First-principles data

[DFT (r2SCAN)] Fe5Ga intermetallic (Cmmm), (100) surface, d_slab = 5.9 Å: DOS within ~0.2 eV of EF = 0.671 states/eV per atom, spin polarisation in the vicinity of the Fermi level = -46.34 %, highest spin magnetic moment among all atomic sites = 3.020 μ_B
[WC] Zr2AuAl2 intermetallic (P4/mbm), (100) surface, d_slab = 9.8 Å: DOS within ~0.2 eV of EF = 0.696 states/eV per atom
[DFT-PBEsol] NbRhCoGa intermetallic (F-43m), (110) surface, d_slab = 4.3 Å: DOS within ~0.2 eV of EF = 1.127 states/eV per atom, highest spin magnetic moment among all atomic sites = 0.000 μ_B
[HSEsol+SOC] PdHg (P213): DOS within ~0.2 eV of EF = 0.329 states/eV per atom